YCo₄Si (space group Cmmm), (041) slab | r²SCAN | surface energy 1.92 J/m²
Ta₃Os₂C₃ (space group I4/mmm) | r²SCAN | density 16.57 g/cm³ | energy above competing phases 117 meV/atom | cohesive energy 8.27 eV/atom | states at Fermi level 0.38 per eV per atom
AgPF6 (space group Fm-3m) | AFQMC on cohesion (against r²SCAN) | correction by AFQMC to the cohesive energy -0.04 eV per atom
RbRuO₂ (space group Cmcm) | HSE06 | computed least direct gap 3.08 eV
RbKAuBi (space group Ama2) | HSE06 | computed band gap 1.53 eV
Ba4CoS5 (space group Pca21) | r²SCAN | net magnetic moment 0.00 μB per atom
Ca₂LaGaS₅ (space group Pnma) | r²SCAN | net magnetic moment 0.00 μB per atom
Gd2RuO5 (space group P42/m) | r²SCAN (remark: the magnetic order is undecided) | largest atomic moment 6.83 μB | magnetisation 0.00 T | lead of parallel spins over the best other order -11 meV per magnetic atom
Nb₃MnZn₂C (space group Fd3̄m) | PBEsol | density 8.22 g/cm³ | energy above competing phases 67 meV/atom | states at Fermi level 0.50 per eV per atom
Cs₂TlCuMn₂Te₄ (space group P4₂/nnm) | r²SCAN+rVV10 | net magnetic moment 0.00 μB per atom
Y3RuSb4 (space group Pmc21) | r²SCAN+rVV10 | formation energy -1.05 eV per atom
ScTi₂Se₆ (space group P3̄1m) | r²SCAN+rVV10 | volume 22.7 Å³ per atom
BiTiOsO6 (space group R3) | HSE06 | net magnetic moment 0.00 μB per atom
Al₂HfTe₅ (space group Cmcm) | r²SCAN+rVV10 | computed band gap 0.00 eV
LiYVO₄ (space group Pnma) | derived from the RPA on the spins' coupling (on r²SCAN+U's orbitals) (remark: too small to rank the orders) | lead of the best antiparallel order over parallel spins by the RPA 1 meV per magnetic atom
ScSi (scandium monosilicide) (space group Pmmn) | r²SCAN | density 3.21 g/cm³ | energy above competing phases 106 meV/atom | cohesive energy 5.11 eV/atom | states at Fermi level 0.57 per eV per atom [observed: ScSi (CrB type, Cmcm): density = 3.36 g/cm³]